1. bare rutile TiO2(110), surface Ti atom (bonded to 5 O, and to O of the adsorbate; 1.3 Å below the adsorbate-free surface's top heavy atom; one of 2 alike) beside reacted acetic acid (split into C2H3O2 (on Ti) and H (on O)), coverage 0.87 per nm²: r²SCAN ΔSCF on r²SCAN+rVV10 geometries (remark: its calibration, in a metal, may not carry over; other products may be lower; less sure, as electrons probably drifted into a level that the hole pulls down; less sure for a transition metal in a compound) Ti 2p3/2 binding energy (referenced to the vacuum level of the adsorbate-free surface, calibrated to one measured line) 463.94 eV